Simulation summary

RPBE//rev-vdW-DF2 gives Al(dmap)(CH3)2 adsorbed on Al/Cu-terminated θ-CuAl2(101) (dmap: 1-dimethylamino-2-propoxide) (remark: the same calculation in rev-vdW-DF2 missed its lab check) an E_ads (negative if bound) of -0.19 eV and a ΔEf (vs. Al(s), CH₄(g), H₂O(g), NH₃(g), H₂(g)) of 5.62 eV.